At the HSE06 on r2SCAN geometries level, an O atom (bonded to 2 In and 1 Zn; 3.99 Å from the defect) at an O vacancy (charge +2; the missing O was bonded to 4 In; nearest metals In at 2.2 Å, In at 2.5 Å, In at 2.5 Å, In at 2.6 Å and In at 3.1 Å) in amorphous In-Ga-Zn-O (In:Ga:Zn = 4:1:1) (remark: such values missed their lab check; a learned potential made the glass) shows a ¹⁷O quadrupole coupling constant (C_Q) of 6.04 MHz.
According to r2SCAN, an O atom (bonded to 3 In at 2.00 to 2.11 Å) in amorphous InZnO_x (In/Zn = 2/1) (melt-quench model no. 7, without defects) (remark: such values missed their lab check; a learned potential made the glass) has a ¹⁷O quadrupole coupling constant (C_Q) of 4.61 MHz and a quadrupole asymmetry parameter η of 0.70.